Calculated properties

According to PBEsol on HSE06 geometries, the copper–nitrogen complex (CuZn–NO) in ZnO (charge +3, spin 1/2, about Cs symmetry, nucleus: Cu with 2 O at 1.81 Å and 1 N at 1.88 Å, part of the defect, 1.88 Å from the atom with the most spin) (remark: not checked against measurements; may be spin-contaminated) has a ⁶³Cu quadrupole coupling constant CQ of -70.0 MHz. At the HSE06 level, Al_Hf near the a-HfO2/a-Al2O3 interface (within a-HfO2, 5.5 Å beyond interface 2, first shell of 6 O) (remark: one site in one model; a metastable level; the glass itself may hold the carrier; this method missed its lab check) shows a (0/-1) charge transition level above the VBM of amorphous HfO2 of 0.81 eV, a trap depth below the conduction band of amorphous HfO2, 0/-1 transition of 4.74 eV, a (0/-1) charge transition level above the VBM of amorphous Al2O3 of 0.55 eV and a trap depth below the conduction band of amorphous Al2O3, 0/-1 transition of 4.89 eV. According to r2SCAN + T-matrix and Boltzmann transport, interstitial F in monoclinic HfO2 (P21/c) (charge -1, no free-carrier scattering, 1e20 defects/cm³, averaged over directions) (remark: this method missed its lab check on dopants that give free carriers; the defect's scattering is probably a little low; the host's anharmonic force constants fit less well than usual) has a LTC at 300 K with the defect modelled as massless and altering only the interatomic force constants of 10.6 W m-1 K-1. According to r2SCAN, an In atom (bonded to 5 O; 3.71 Å from the defect) at an O vacancy with one H 2.9 Å away (charge -1; as H on metal; the missing O was bonded to 2 In, 1 Ga and 1 Zn; the metals nearest to the vacant site are In at 1.4 Å, Ga at 1.7 Å, In at 2.5 Å, Zn at 2.5 Å and In at 3.6 Å) in amorphous phase of In-Ga-Zn-O with 3:1:1 cation stoichiometry (remark: such values missed their lab check, which had only other elements; a learned potential made the glass; metals trap two of the electrons, and in HSE06 such forms are almost never as stable as charge +1) has a C_Q(¹¹⁵In) of 178 MHz and a ηQ of 0.44. According to HISS, an O vacancy with added F near the Al2O3/As-terminated In0.5Ga0.5As(001) interface (depth 1.8 Å into a-Al2O3 above interface 1, the upper In0.5Ga0.5As(001) face with As termination) (remark: one site in one model; not checked against measurements) has a dissociation energy for release of a free F atom, defect charge q = 0 in both initial and final states of 5.84 eV, a dissociation energy for release of a free F atom, defect charge q = -1 in both initial and final states of 6.78 eV, an energy released on binding a free F atom when EF lies at the top of the In0.5Ga0.5As valence band of 6.59 eV, a F binding energy Eb (free-atom reference, positive if bound, EF at In0.5Ga0.5As midgap) of 6.18 eV and a F removal energy referenced to the free atom at EF = Ev + Eg of In0.5Ga0.5As (positive if bound) of 6.16 eV. At the r2SCAN-D4/SMD//B3LYP-D4 with no outer waters level, the aqueous conversion of [Fe(C7H5O2)(H2O)5]²⁺ (octahedral, sextet, ligand bound by 1 carboxyl O) to [Fe(C7H5O2)(H2O)4]²⁺ (octahedral, sextet, ligand bound by 2 carboxyl O) (balanced by liquid water; ligand, in any protonation state: benzoate) (remark: not checked against measurements) shows a standard-state Gibbs free energy change (25 °C) of 13.3 kJ/mol. According to HSE06, W replacing Zn, plus added H, near the interface of an amorphous HfO2 layer on amorphous InGaZn4O7 (z = 0.3 Å into amorphous HfO2, with z = 0 at interface 1) (remark: one site in one model; the passivant doesn't stay bonded at the defect) has a net spin magnetic moment in charge state +4 of 1 Bohr magnetons and a max. Hirshfeld spin per atom (W, q = +4) of 0.75 Bohr magnetons. At the r2SCAN+rVV10 level, one N2 molecule in amorphous SiOₓ with x = 1.75 (modelled as Si40O70) (at one cell's bottleneck, in a ring of 8 Si and 8 O atoms, centred 2.34 Å from the nearest atom of the undisturbed glass, closest contact N to O 2.64 Å, at the transition state) (remark: the glass is a bond-switching model) shows a QTAIM charge of the molecule of -0.01 e, a molecular bond length of 1.111 Å, a maximum host-atom displacement of 0.33 Å and an energy cost of deforming the glass of 0.17 eV. At the harmonic transition-state theory on optB88-vdW//rev-vdW-DF2 level, the elementary step Mo(NH2)(PF3)* → Mo(NH2)* + PF3* on the Mo/N termination of β-Mo2N(001) (remark: the same calculation in rev-vdW-DF2 missed its lab check on barriers; further bonds break past the saddle) shows a log10 of the forward rate coefficient in s⁻¹ at 200 °C of 8.5, a log10 of the forward rate coefficient in s⁻¹ at 300 °C of 9.3, a log10 of the forward rate coefficient in s⁻¹ at 400 °C of 9.8 and a 300 °C reverse rate constant per site at unit coverages, log10(k/s⁻¹) of 13.1. At the optB86b-vdW on r2SCAN geometries level, La migration by the vacancy mechanism in RuSi (Pm-3m) (on Si's site, paired with a vacancy of Si) (remark: the same calculation in r2SCAN missed its lab check) shows a Q at fixed vacancy concentration of 1.29 eV. According to PBEsol ΔSCF on r2SCAN+rVV10 geometries, a C atom (in C6H16NSi; bonded to 3 H and C; C-C 1.53 Å) of reacted SiH3(NiPr2) (split into C6H16NSi (on Al and N) and H (on Al)) on bare AlN(10-10) (coverage 1.08 per nm²) (remark: not checked against measurements; other products may be lower) has a chemical shift ΔEb of the carbon 1s binding energy relative to carbon bonded to 3 hydrogen atoms and to carbon in SiH3(NiPr2) vapour of -0.34 eV. According to RPBE//rev-vdW-DF2, the reaction Al(CH3CH(CH2)CH3)(EtCp)* → Al(CH3CH(CH2)CH3)* + (EtCp)* on Al-terminated NiAl(100) (remark: an adsorbate's ring lies on the surface, and has nearly left its metal; no saddle, as the path falls straight to the products) has a barrier along the proposed path, relative to the adsorbed reactant of 0.04 eV. According to r2SCAN+rVV10 on rescaled rev-vdW-DF2 geometries, a single Ag-for-Si substitution in the top atomic plane of the Si/Ti-terminated C54-TiSi2(131) slab (c > b > a cell setting) (remark: the same calculation in rev-vdW-DF2 missed its lab check on pure metals) has a substitution energy of Ag for Si relative to bulk Ag and bulk Si of 1.15 eV and an E_seg (vs. equivalent site 4.6 Å deep, negative when this site is preferred) of -1.27 eV. According to r2SCAN+rVV10//rev-vdW-DF2, the reaction WO(C2H5)F3* → WO(C2H4)F3* + H* on W(110) (remark: the same calculation in rev-vdW-DF2 missed its lab check) has an energy barrier for the surface reaction from the adsorbed initial state of 0.86 eV. At the HISS level, the arsenic–tellurium complex (AsSi–TeSi) in Si (overall spin moment 1 μB when the defect charge is +2, 0 μB when it is +1) (remark: it has rearranged away from the named sites; the pair isn't bound at some charges; one vibration describes it poorly; such barriers missed their lab check, and real ones can be far lower) shows a ΔEb for hole capture, q = +1 (classical, from potential energy curves along the configuration coordinate) of 0.02 eV and a Marcus barrier for valence-band hole capture by the +1 charge state of 0.00 eV. At the r2SCAN level, an O atom (bonded to 2 In and 1 Zn; 2.63 Å from the defect) at an O vacancy with one H 2.3 Å away (charge -1; as H on metal; the missing O was bonded to 2 In and 1 Ga; the metals nearest to the vacant site are Ga at 1.4 Å, In at 1.8 Å, In at 2.2 Å, Ga at 3.3 Å and Zn at 3.5 Å) in a-InGaZnO4 cooled at a rate of 3 × 10¹² K/s (remark: not checked against measurements; a learned potential made the glass; metals trap two of the electrons, and in HSE06 such forms are almost never as stable as charge +1; without the cell's charged background, about 0.2 eV higher per unit of positive charge; with the core hole its sign may differ) shows an O 1s binding energy shift in the initial-state approximation, relative to the O mean in the pristine film of -0.28 eV and an initial-state O 1s core-level binding energy shift relative to the same atom in the defect-free structure of -0.16 eV. According to B3LYP-D4/C-PCM, the first transition state in the aqueous cleavage of the Si-N bond of Si(OSiH3)2(NH2)-NHSiH3 (a cluster model of silicon oxynitride) by two HF (3 further explicit waters, etchant at 1 mol/L, its parts already together, associative path; at this point: Si-F forms and H transfer) has a r(Si–N_leaving) of 1.695 Å, an imaginary frequency (absolute value) of 135 cm⁻¹, a Si···F distance for the bond being formed of 2.238 Å and an angle of the bond being formed to the leaving-group bond of 81 degrees. According to r2SCAN+rVV10, an N atom (in C8H24N4Ta; bonded to 2 C and Ta, and to Ni of the surface) of reacted Ta(NMe2)5 (split into C8H24N4Ta (on Ni and Si) and C2H6N (on Ni and Si)) on bare (010) surface of NiSi (space group Pnma, b < a and b < c) (coverage = 0.44/nm2) (remark: the thin slab distorts; the surface is metastable, as it has a lower form; other products may be lower) has a N-C bond distance of 1.47 Å, a N-Ta bond distance of 2.03 Å, a distance from adsorbate N to the bonded surface Ni atom of 2.09 Å and a height along the surface normal, measured from the adsorbate-free slab's topmost heavy atom of 2.4 Å. At the r2SCAN level, Mo at the Rh(111)/TaN(0001) coincidence interface with Ta-terminated WC-type TaN (area per solute 1.00 nm², supercell with 16:13 surface cells, rotation angle 13.9°, in-plane strains in TaN of 1.5% and 1.5%) (remark: not checked against measurements; an idealized interface, with no sites tried inside the TaN; the host has moments that may be an artifact; the conductor would break within itself first) shows a surface segregation energy, substitutional solute in bulk Rh to the TaN fracture surface, negative if bound of 1.76 eV. According to PBE0-D3(BJ)/SMD//B3LYP-D4, the aqueous oxidation of the Ge-Si bond of Ge(OH)3-SiH3 (a cluster model of SiGe) by peracetic acid with HF (3 further explicit waters, etchant at 1 mol/L, its parts already together, multistep oxidation) (remark: this method missed its lab check) has a Gibbs free energy of the fourth transition state (Ge-Si bond cleavage) relative to the separated reactants at 25 °C of 47.4 kJ/mol, a Gibbs energy of the fourth intermediate relative to the separated reactants (with the bond broken and nothing in its place, 25 °C) of -9.8 kJ/mol, a Gibbs energy of the fifth intermediate relative to the separated reactants (with the bond broken and nothing in its place, 25 °C) of -1.1 kJ/mol, a Gibbs energy of the sixth intermediate relative to the separated reactants (with the bond broken and nothing in its place, 25 °C) of -0.9 kJ/mol, a Gibbs energy of the seventh intermediate relative to the separated reactants (with the bond broken and nothing in its place, 25 °C) of 10.5 kJ/mol and a Gibbs energy of the eighth intermediate relative to the separated reactants (with the bond broken and nothing in its place, 25 °C) of 7.0 kJ/mol. According to r2SCAN, a substitutional palladium impurity at the cadmium site (PdCd) in CdTe (overall spin moment 2 μB when the defect charge is 0, 1 μB when it is -1) (remark: such values missed their lab check) has a Franck–Condon shift dFC in charge state 0, from the geometry of charge state -1 of 0.16 eV, a SHR in charge state 0, from the geometry of charge state -1 of 20, an effective vibrational energy ħΩ of the charge 0 state along the 0/-1 configuration coordinate of 6 meV, a Franck–Condon shift dFC in charge state -1, from the geometry of charge state 0 of 0.16 eV, a SHR in charge state -1, from the geometry of charge state 0 of 20 and an effective vibrational energy ħΩ of the charge -1 state along the 0/-1 configuration coordinate of 7 meV. According to LAK on r2SCAN geometries, AlAs (F-43m) with S on 6.25% of the As sites (1.4×10²¹ cm⁻³) (periodic array of neutral dopants, at the undoped r2SCAN lattice, no spin-orbit coupling) (remark: the same calculation in HSE06 missed its lab check) has a calculated Eg(doped) − Eg(undoped), taken between host-like band edges of 0.046 eV. At the r2SCAN level, the 14 O atoms (those within 4 Å of the defect) at an O vacancy holding one H (charge -1; as H on metal; the missing O was bonded to 1 In and 2 Zn; nearest metals Zn at 1.7 Å, Zn at 1.9 Å, In at 2.1 Å, Zn at 3.3 Å and Zn at 3.5 Å) in a-InZnO (In:Zn = 1:1) (remark: not checked against measurements; a learned potential made the glass; it may ionize in a larger cell; metals trap two of the electrons, and in HSE06 such forms are almost never as stable as charge +1; without the cell's charged background, about 0.2 eV higher per unit of positive charge) shows a mean O 1s binding energy shift in the initial-state approximation, relative to the same atoms without the defect of 0.04 eV. At the RPBE level, diffusion of sulfur along the Σ3 (112)[1-10] symmetrical tilt grain boundary in face-centered cubic iridium (remark: the same calculation in r2SCAN missed its lab check) shows an activation energy for diffusion along [1-10] (including any defect formation energy) of 1.17 eV, an activation energy for diffusion along [11-1] (including any defect formation energy) of 2.19 eV, a minimum activation energy over directions, referenced to bulk diffusion of -1.46 eV and a minimum Qgb plus segregation energy, relative to lattice diffusion of -2.51 eV.